Calculated properties

A sheet of As2STe2 was studied in PBE+D3(BJ) (remark: doubtful), where its conduction band minimum below the vacuum level equals 5.07 eV. Within GGA-PBEsol, CuGaBTe4 in I-4 (-3% uniaxial strain along [001], other dimensions held) is found to have a D(E) averaged from about 0.2 eV below to about 0.2 eV above E_F of 0.396 states/eV per atom. OPtSe in P3m1, No. 156 was studied in HSE06+SOC, where its computed E_gap equals 0.49 eV. NbO10SbTa2 in Pmm2, No. 25 was studied in GGA-PBEsol, where its conduction-band effective mass equals 0.58 m₀.